DFT results

[DFT-r2SCAN] Ca9Sc2O12 (C2/m), (20-1) surface (remark: may be polar): surface formation energy = 1.33 J/m^2
[DFT-HSE06] NaSn2P3O12 (No. 148): theoretical band-gap energy = 5.93 eV
[DFT-r2SCAN] Ca-Au compound CaAu5 (No. 191): theoretical band-gap energy = 0.00 eV; vs experiment: CaAu5 (AuBe5 type, F-43m): band gap = 0 eV (a metal, no gap)
[r2SCAN+rVV10] Mg10P4N13F (No. 8): theoretical band-gap energy = 3.17 eV
[r2SCAN+U] NiV2O6 (C2/m), (20-1) surface: surface formation energy = 0.85 J/m^2
[r2SCAN+rVV10] Ga6AuBr6Cl5 (No. 1): density = 4.02 g/cm^3, formation energy with respect to competing phases = 47 meV per atom, energy of cohesion = 2.98 eV/atom
[r2SCAN+rVV10] ordered In0.5Ga0.5As (No. 33): cell volume per atom = 25.1 A^3/atom
[DFT-HSE06] beryllium tungstate (No. 223): theoretical band-gap energy = 6.30 eV
[DFT-r2SCAN] Ti2Ga5Ge (titanium gallium germanide) (No. 129): density = 6.92 g/cm^3, formation energy with respect to competing phases = 25 meV per atom, energy of cohesion = 3.79 eV/atom, DOS at the Fermi level = 0.27 per eV per atom
[DFT-r2SCAN] Co2SiP (No. 11): density = 6.47 g/cm^3, formation energy with respect to competing phases = 17 meV per atom, energy of cohesion = 4.88 eV/atom, DOS at the Fermi level = 0.17 per eV per atom
[DFT-PBEsol] Y-Ga-Sn compound Y2GaSn (No. 11), (111)-oriented surface: work function = 3.83 eV
[r2SCAN+rVV10] Sb8Te (P-3m1): theoretical band-gap energy = 0.00 eV
[DFT-PBEsol] calcium scandate (No. 227), (100)-oriented surface: surface formation energy = 0.94 J/m^2
[r2SCAN+rVV10] VCuKRbTe4 (No. 13), (031)-oriented surface: surface formation energy = 0.26 J/m^2
[r2SCAN, against HSE06's band edges] ZnBe4Te5 (zinc beryllium telluride) (No. 160), H_{i}: donor ionisation energy (E_C − E_D) = 2.07 eV, acceptor ionization energy ΔE_A from the valence band edge = 0.46 eV, depth of the deepest CTL from the closest band edge = 0.46 eV, defect formation energy of interstitial hydrogen in the +1 charge state for E_F at the top of the valence band = 1.68 eV
[DFT-r2SCAN] Sr5Ge2 (strontium germanide) (No. 15): density = 3.64 g/cm^3, formation energy with respect to competing phases = 46 meV per atom, energy of cohesion = 2.90 eV/atom, DOS at the Fermi level = 0.24 per eV per atom
[DFT-r2SCAN] potassium silver carbonate (No. 73) (remark: no self-trapped carrier was found): hole self-trapping energy = 0.00 eV
[DFT-r2SCAN] BaTi10Ga26O5 (barium titanium gallium oxide) (No. 139): cell volume per atom = 15.0 A^3/atom
[r2SCAN+rVV10] Zn2Bi2Sb4Te4Se2S5 (No. 164), V_{Zn}^{×}: net magnetic moment of the vacancy supercell relative to the pristine supercell = 0.00 Bohr magnetons
[DFT-r2SCAN] Mo6AlMg2BiO24 (No. 7): bulk modulus B_0 = 25 GPa
[r2SCAN+rVV10] K3Al11O18 (potassium aluminum oxide) (No. 5): density = 3.16 g/cm^3, formation energy with respect to competing phases = 57 meV per atom, energy of cohesion = 6.09 eV/atom
[DFT-r2SCAN] CuY3SiSe7 (No. 173): bulk modulus B_0 = 60 GPa
[DFT-r2SCAN] RaBe2As2 (radium beryllium arsenide) (No. 62): density = 6.32 g/cm^3, formation energy with respect to competing phases = 102 meV per atom, energy of cohesion = 3.57 eV/atom
[DFT-r2SCAN] TaNb38O40 (tantalum niobium oxide) (No. 1): theoretical band-gap energy = 0.00 eV